Within r²SCAN on HSE06 geometries, a nearest-neighbor V(N)–Ge(Al) pair in wurtzite AlN (charge -1, spin 1/2, about Cs symmetry, nucleus: Al with 3 N at 1.92 to 1.96 Å, 2.77 Å from the atom with the most spin, mean of 2 alike) (remark: this charge is never the stable one; the isotropic part lacks core polarization) is found to have a ²⁷Al Fermi contact coupling A_iso of 298 MHz and a b(²⁷Al) = (A_∥ − A_iso)/2 of 18.5 MHz.